Simulation summary

- low-density amorphous structure of InGaZnO4 at 4.75 grams per cubic centimetre, H atom (neighbours Ga at 1.64 Å (which has 3 O), Zn at 1.75 Å (3 O); nearest O at 2.87 and 2.92 Å) at an O vacancy holding one H (charge 0; as H on metal; the missing O was bonded to 1 In, 1 Ga and 1 Zn; nearest metals Zn at 1.7 Å, Ga at 1.9 Å, In at 2.8 Å, Ga at 3.2 Å and Zn at 3.7 Å): DFT (r2SCAN) (remark: a learned potential made the glass; it may ionize in a larger cell; this form is never the stable one in HSE06) s-like net spin within the atom's PAW radius 0.006 electrons